First-principles data

Formula; Case; Theory; Remark; Forward barrier from the adsorbed state [eV]; Transition-state energy relative to the separated reactants [eV]; Activation barrier for the reverse reaction, starting from the adsorbed products [eV]
(101) surface of α-cristobalite SiO2 with 4.9 Q³ silanols per nm²; "reaction O-SiI3* + H2O → O-SiI2(OH)* + HI (co-reactant's ligand exchange; following O-H* + SiI4 → O-SiI3* + HI; the grafted Si is bonded to one O of the surface), 1.63 nm² cell"; rev-vdW-DF2//r²SCAN+rVV10; r2SCAN+rVV10 missed its lab check on barriers; 0.86; 0.15; 0.95